Compound  Space group  Case  Theory  Remark  Result
Ca2Pd3Sb4  I4/mmm  neutral Sb-on-Pd antisite (site 3 of 3), 36-atom cell  r2SCAN meta-GGA  -  DOS within ~0.4 eV of EF 0.376 states/eV per atom
NZr  I4/mmm, No. 139  neutral boron at an interstitial site (B_i), +1.6% biaxial (001) strain, 32-atom supercell, Zr-rich conditions  DFT (PBEsol)  -  E_form 3.35 eV
AgCa3Pd2(110) slab  P4/mmm, No. 123  5.0 Å slab  r2SCAN meta-GGA  -  DOS within ~0.2 eV of EF 0.404 states/eV per atom
Mg6Bi2N  Fm-3m  (111) surface, 5.2 Å film  r2SCAN meta-GGA  -  work function Φ 3.83 eV
Ag2SnSi3As6  P1  -  PET-MAD-S 1.6 (machine-learned potential)  -  mean atomic volume 23.7 Å^3/atom
La2Mg5Y  C2/m, No. 12  -  HSE06 hybrid DFT  -  DOS within ~0.4 eV of EF 0.662 states/eV per atom
MoV4  -  film with its surfaces parallel to the (0001) planes, ~9 Å slab cut parallel to {111} of the cubic parent structure, with Ta occupying the outermost V sites  DFT (PBEsol)  -  work function Φ 3.44 eV
N4SiSnZn2  Pmn21, No. 31  -  MACE-MPA-0 (machine-learned potential)  without LO-TO splitting  ω_max(Γ) 744 cm^-1